DFT results

GaAl$_2$As$_3$ (No. 119), +2% biaxial strain parallel to (001)
functional: MACE-MPA-0 (machine-learned potential)
energy relative to the unstrained cell: 5.246 meV/atom
mean in-plane stress, positive in tension: 1.737 GPa

Hf$_3$Nb$_2$O$_{10}$ (No. 139), +2.4% biaxial strain parallel to (001)
functional: r2SCAN
volume: 10.9 Å³/atom